DFT results

We ran r2SCAN shifted to the HSE06 gap on TbMoO4Cl [C2/m] (remark: 4f levels left out) and found that its direct-transition absorption onset at α = 1 × 10⁴ cm⁻¹ is 4.46 eV, its calculated offset of the absorption onset above the band gap is 0.63 eV, its direct-transition absorption onset at α = 10 × 10⁴ cm⁻¹ is 5.08 eV, its coefficient of direct absorption for 589 nm light is 0.00 per μm and its ideal solar cell efficiency for a 0.5 μm thick absorber with direct absorption only is 0.0 %.
When Ra4Au3 [C2/m] is calculated with r2SCAN meta-GGA, the density of states at the Fermi level is 0.57 per eV per atom.
When Sr4RhPd [C2/c] is calculated with r2SCAN meta-GGA, the Sr–Rh nearest-neighbor distance is 3.04 Å and the Sr–Pd nearest-neighbor distance is 3.12 Å.
We ran r2SCAN meta-GGA on Pb2(CO3)F2 [Pbcn] and found that its C–O nearest-neighbor distance is 1.29 Å and its Pb–F nearest-neighbor distance is 2.45 Å.
When C24H30Dy2O18P6 [P-1] is calculated with r2SCAN+rVV10 (remark: 4f levels left out), the pressure coefficient of the band gap dE_g/dP is -74.8 meV/GPa, the calculated volumetric deformation potential of the energy gap is 1.31 eV, the calculated direct band gap deformation potential ∂Eg,dir/∂ln V is 1.26 eV and the bulk modulus −V(∂P/∂V) is 17.5 GPa.
When SrAu2Al4 [Pnma] is calculated with r2SCAN meta-GGA, the mean Bader effective charge QB of Sr is 1.38 e, the mean Bader effective charge QB of Au is -3.24 e and the mean Bader effective charge QB of Al is 1.27 e.
We ran r2SCAN shifted to the HSE06 gap + spin-orbit coupling on Y2InNpO8 [Cmmm] and found that its refractive index extrapolated to infinite wavelength is 2.09, its ε∞ is 4.36, its n at 589 nm is 2.18, its birefringence in the long-wavelength limit is 0.149, its birefringence value (Δn) at λ = 589 nm is 0.166 and its direct-transition absorption onset at α = 1 × 10⁴ cm⁻¹ is 2.68 eV.
We ran r2SCAN+U on Ac2ZnFeO6 [C2/m] and found that its magnetic moment per atom is 0.40 Bohr magnetons per atom.
We ran r2SCAN meta-GGA on HTT La2CuO4 and found that its CBM effective mass is 1.60 m0.
We ran r2SCAN+U shifted to the HSE06 gap on Mg2FeNbO6 [R3] and found that its refractive index extrapolated to infinite wavelength is 2.08, its ε∞ is 4.35, its n at 589 nm is 2.15, its birefringence in the long-wavelength limit is 0.070, its birefringence value (Δn) at λ = 589 nm is 0.076 and its Abbe number is 22.
When Hf3C2As [P63/mmc] is calculated with r2SCAN meta-GGA, the L* is 79, the a* (CIELAB colour) is -5, the CIE b* is 11 and the C* is 12.
We ran r2SCAN meta-GGA on KAcCu2H6 [C2/c] and found that its convex hull distance ΔE_hull is 33 meV atom⁻¹, its cohesive energy Ec is 2.93 eV/atom, its ρ_calc is 4.51 g/cc and its heat of formation with spin-orbit effects included is -0.316 eV/atom.
When WMo7 [R-3m] is calculated with r2SCAN meta-GGA, the Mo–Mo nearest-neighbor distance is 2.73 Å and the W–Mo nearest-neighbor distance is 2.73 Å.
We ran r2SCAN meta-GGA on NbVAl [Pnma] and found that its magnetic moment per atom is 0.00 Bohr magnetons per atom.
When the 121Sb Mössbauer resonance in LiSb3O4Br2 [Amm2] is calculated with r2SCAN meta-GGA, the mean isomer shift δ with respect to InSb is -6.99 mm/s.
When FeZrF6 [P-1] is calculated with r2SCAN+U, the mh* along [10−1] is 11 m0.